Computed values

crystal  symmetry  theory  result
Zn₃Ag₈Ba₃  Immm, No. 71  DFT (r2SCAN)  electron occupation of the 5p subshell per barium atom 6.0; occupied Ba 5p band centre relative to EF -13.91 eV; electron occupation of the 4d subshell per silver atom 9.9; occupied Ag 4d band centre relative to EF -4.92 eV; electron occupation of the 3d subshell per zinc atom 10; occupied Zn 3d band centre relative to EF -7.59 eV
Rh₆NiMn  P4/mmm, No. 123  DFT (r2SCAN)  electron occupation of the 3d subshell per manganese atom 5.5; occupied Mn 3d band centre relative to EF -3.02 eV; electron occupation of the 3d subshell per nickel atom 8.7; occupied Ni 3d band centre relative to EF -2.29 eV; electron occupation of the 4d subshell per rhodium atom 8.2; occupied Rh 4d band centre relative to EF -2.95 eV
BiIn₂Mg₂  P4/mbm, No. 127  r²SCAN+rVV10  electron occupation of the 5s subshell per indium atom 1.4; occupied In 5s band centre relative to EF -5.45 eV; electron occupation of the 5p subshell per indium atom 2.6; occupied In 5p band centre relative to EF -3.08 eV; electron occupation of the 6s subshell per bismuth atom 1.9; occupied Bi 6s band centre relative to EF -10.81 eV
MoLiCsO₄  P6₃, No. 173  DFT (r2SCAN)  electron occupation of the 5p subshell per cesium atom 5.9; centroid of the occupied Cs 5p PDOS (E_VBM = 0) -5.70 eV; electron occupation of the 4d subshell per molybdenum atom 3.5; centroid of the occupied Mo 4d PDOS (E_VBM = 0) -3.04 eV; electron occupation of the 2p subshell per oxygen atom 4.9; centroid of the occupied O 2p PDOS (E_VBM = 0) -1.36 eV
ZrCoSi2  Immm  DFT (r2SCAN)  electron occupation of the 4d subshell per zirconium atom 3.2; occupied Zr 4d band centre relative to EF -2.94 eV; electron occupation of the 3d subshell per cobalt atom 8.1; occupied Co 3d band centre relative to EF -2.27 eV; electron occupation of the 3p subshell per silicon atom 2.9; occupied Si 3p band centre relative to EF -4.07 eV
In₂AuHf₃  P4/mmm, No. 123  DFT (r2SCAN)  electron occupation of the 5d subshell per hafnium atom 3.1; occupied Hf 5d band centre relative to EF -2.00 eV; electron occupation of the 5d subshell per gold atom 9.5; occupied Au 5d band centre relative to EF -5.38 eV; electron occupation of the 5s subshell per indium atom 1.0; occupied In 5s band centre relative to EF -6.38 eV
YZnAsO  R-3m  DFT (r2SCAN)  electron occupation of the 4d subshell per yttrium atom 1.4; centroid of the occupied Y 4d PDOS (E_VBM = 0) -4.74 eV; electron occupation of the 3d subshell per zinc atom 10; centroid of the occupied Zn 3d PDOS (E_VBM = 0) -7.69 eV; electron occupation of the 4s subshell per arsenic atom 1.7; centroid of the occupied As 4s PDOS (E_VBM = 0) -11.44 eV
Ga₅Zn₂Ag₁₂  C2/m, No. 12  DFT (r2SCAN)  electron occupation of the 4p subshell per gallium atom 2.5; occupied Ga 4p band centre relative to EF -3.54 eV
SnAgLa₂  P2₁/m, No. 11  DFT (r2SCAN)  electron occupation of the 5s subshell per tin atom 1.4; occupied Sn 5s band centre relative to EF -7.24 eV; electron occupation of the 5p subshell per tin atom 3.1; occupied Sn 5p band centre relative to EF -1.72 eV
Ag3Cu2Se4  P-1  DFT (r2SCAN)  electron occupation of the 4d subshell per silver atom 9.7; occupied Ag 4d band centre relative to EF -4.06 eV; electron occupation of the 3d subshell per copper atom 9.6; occupied Cu 3d band centre relative to EF -2.51 eV; electron occupation of the 4p subshell per selenium atom 4.7; occupied Se 4p band centre relative to EF -3.10 eV
C₈H₇BrO₂Ru  P1̄, No. 2  r²SCAN+rVV10  electron occupation of the 4d subshell per ruthenium atom 6.8; centroid of the occupied Ru 4d PDOS (E_VBM = 0) -2.65 eV; electron occupation of the 1s subshell per hydrogen atom 0.6; centroid of the occupied H 1s PDOS (E_VBM = 0) -5.83 eV; electron occupation of the 2p subshell per carbon atom 2.7; centroid of the occupied C 2p PDOS (E_VBM = 0) -5.26 eV
LaRh3Sb  Cmcm  DFT (r2SCAN)  electron occupation of the 5d subshell per lanthanum atom 2.1; occupied La 5d band centre relative to EF -2.57 eV; electron occupation of the 4f subshell per lanthanum atom 0.2; occupied La 4f band centre relative to EF -1.75 eV; electron occupation of the 4d subshell per rhodium atom 8.4; occupied Rh 4d band centre relative to EF -2.47 eV
K₃Br₂F  Pnma, No. 62  r²SCAN+rVV10  electron occupation of the 3p subshell per potassium atom 6.0; centroid of the occupied K 3p PDOS (E_VBM = 0) -11.19 eV; electron occupation of the 4p subshell per bromine atom 5.8; centroid of the occupied Br 4p PDOS (E_VBM = 0) -0.52 eV; electron occupation of the 2p subshell per fluorine atom 5.9; centroid of the occupied F 2p PDOS (E_VBM = 0) -1.02 eV
TlCr5S8  C2/m  DFT (r2SCAN)  electron occupation of the 6s subshell per thallium atom 1.9; centroid of the occupied Tl 6s PDOS (E_VBM = 0) -4.79 eV; electron occupation of the 6p subshell per thallium atom 0.9; electron occupation of the 3d subshell per chromium atom 4.7; centroid of the occupied Cr 3d PDOS (E_VBM = 0) -2.38 eV; electron occupation of the 3p subshell per sulfur atom 4.7
UPbLiCl₆  P3̄1c, No. 163  r²SCAN+U  electron occupation of the 3p subshell per chlorine atom 5.5; centroid of the occupied Cl 3p PDOS (E_VBM = 0) -4.09 eV
Zn₄CuLa  P6̄m2, No. 187  DFT (r2SCAN)  electron occupation of the 3d subshell per zinc atom 10; occupied Zn 3d band centre relative to EF -7.47 eV
EuLi₂GeS₄  I4̄2m, No. 121  DFT (r2SCAN)  electron occupation of the 5d subshell per europium atom 1.3; electron occupation of the 4f subshell per europium atom 7.0; centroid of the occupied Eu 4f PDOS (E_VBM = 0) -0.06 eV; electron occupation of the 4s subshell per germanium atom 1.2; centroid of the occupied Ge 4s PDOS (E_VBM = 0) -11.68 eV; electron occupation of the 4p subshell per germanium atom 2.2
Zn₂MgBa  Pnma, No. 62  DFT (r2SCAN)  electron occupation of the 5p subshell per barium atom 6.0; occupied Ba 5p band centre relative to EF -14.11 eV; electron occupation of the 3d subshell per zinc atom 10; occupied Zn 3d band centre relative to EF -7.44 eV
RhCo₇  P6̄m2, No. 187  DFT (r2SCAN)  electron occupation of the 3d subshell per cobalt atom 7.7; occupied Co 3d band centre relative to EF -2.67 eV; electron occupation of the 4d subshell per rhodium atom 8.4; occupied Rh 4d band centre relative to EF -3.28 eV
GaIr₆Ti₅  Immm, No. 71  DFT (r2SCAN)  electron occupation of the 4p subshell per gallium atom 2.6; occupied Ga 4p band centre relative to EF -4.39 eV
wurtz-kesterite SnCoLi₂S₄  -  DFT (r2SCAN)  electron occupation of the 3d subshell per cobalt atom 7.4; centroid of the occupied Co 3d PDOS (E_VBM = 0) -2.18 eV; electron occupation of the 5s subshell per tin atom 1.2; centroid of the occupied Sn 5s PDOS (E_VBM = 0) -8.37 eV; electron occupation of the 5p subshell per tin atom 2.0; electron occupation of the 3p subshell per sulfur atom 4.9
Ba6Au5Sn  Immm  DFT (r2SCAN)  electron occupation of the 5p subshell per tin atom 4.1; occupied Sn 5p band centre relative to EF -1.06 eV
SnGa₆  P4/nbm, No. 125  DFT (r2SCAN)  electron occupation of the 5p subshell per tin atom 1.9; occupied Sn 5p band centre relative to EF -3.47 eV
IrRh₄V₅  P4/mmm, No. 123  DFT (r2SCAN)  electron occupation of the 3d subshell per vanadium atom 3.8; occupied V 3d band centre relative to EF -2.04 eV; electron occupation of the 4d subshell per rhodium atom 8.2; occupied Rh 4d band centre relative to EF -3.26 eV; electron occupation of the 5d subshell per iridium atom 7.9; occupied Ir 5d band centre relative to EF -3.63 eV